DFT results

| Crystal | Space group | Case | Method | Remark | Result |
|---|---|---|---|---|---|
| Li2AgScBi2 | Cm | - | PBEsol | doubtful: the average over energy may be far from the value at the Fermi level itself, and can even change the other way | near-Fermi-level density of states (DOS, window half-width ≈ 0.4 eV) 0.299 states/eV per atom |
| AlSi₂O₆ | C222 | Al_{Si}⁰, supercell of 36 atoms | r2SCAN | - | near-Fermi-level density of states (DOS, window half-width ≈ 0.4 eV) 0.651 states/eV per atom |
| CuZn2GaSe4 | R3m | neutral Zn vacancy (site 2 of 2), 32-atom cell | PBEsol | doubtful: the average over energy may be far from the value at the Fermi level itself, and can even change the other way | near-Fermi-level density of states (DOS, window half-width ≈ 0.4 eV) 0.176 states/eV per atom |
| InAl5N5P | P3m1 | neutral P-on-Al antisite (site 5 of 5), 48-atom cell | HSE06 | - | near-Fermi-level density of states (DOS, window half-width ≈ 0.4 eV) 0.036 states/eV per atom |
| Co4SnSb12 | Im-3 | neutral Co vacancy, 34-atom cell | PBEsol | - | near-Fermi-level density of states (DOS, window half-width ≈ 0.4 eV) 0.410 states/eV per atom |
| B19 VPt | Pmma | - | r2SCAN+D3(BJ) | - | near-Fermi-level density of states (DOS, window half-width ≈ 0.4 eV) 0.956 states/eV per atom |
| Zr₂NiAu₃Al₂ | P3m1 | - | r2SCAN | - | near-Fermi-level density of states (DOS, window half-width ≈ 0.4 eV) 0.459 states/eV per atom |
| CaNi₂Ga | P6₃/mmc | - | SCAN+rVV10 | - | near-Fermi-level density of states (DOS, window half-width ≈ 0.4 eV) 0.593 states/eV per atom |
| Co₃Cu₂ | Cm | - | PBEsol | - | near-Fermi-level density of states (DOS, window half-width ≈ 0.4 eV) 1.018 states/eV per atom; spin polarisation in the vicinity of the Fermi level -61.40 %; max. atomic spin moment m_s 1.614 Bohr magnetons |
| Y₃InO | P6₃/mmc | - | LDA | - | near-Fermi-level density of states (DOS, window half-width ≈ 0.4 eV) 0.838 states/eV per atom |
| Mg₂ZrPt₉ | P4/mmm | Pd_{Pt} (site 1 of 4), 1-in-18 replacement | r2SCAN | - | near-Fermi-level density of states (DOS, window half-width ≈ 0.4 eV) 0.666 states/eV per atom |
| A15 V₃Ir | - | Ge_{Ir}, 1-in-8 replacement | r2SCAN | - | near-Fermi-level density of states (DOS, window half-width ≈ 0.4 eV) 0.773 states/eV per atom |
| Zr₂Ti₂VC₅ | R3̄m | neutral vanadium on the Ti site, supercell of 40 atoms | PBEsol | - | near-Fermi-level density of states (DOS, window half-width ≈ 0.4 eV) 0.290 states/eV per atom |
| perovskite LiNiH₃ | - | N_{H}, 1-in-24 replacement | r2SCAN | - | near-Fermi-level density of states (DOS, window half-width ≈ 0.4 eV) 0.151 states/eV per atom; spin polarisation in the vicinity of the Fermi level -5.14 %; total spin magnetic moment of the cell 1.823 Bohr magnetons; max. atomic spin moment m_s 0.688 Bohr magnetons |
| Ge₇Si₂C₃ | Cm | - | GFN1-xTB (tight binding) | - | near-Fermi-level density of states (DOS, window half-width ≈ 0.4 eV) 0.058 states/eV per atom |
| Ti₂ZnSn | P4/mmm | Pb_{Sn}, 1-in-8 replacement | r2SCAN | - | near-Fermi-level density of states (DOS, window half-width ≈ 0.4 eV) 0.710 states/eV per atom |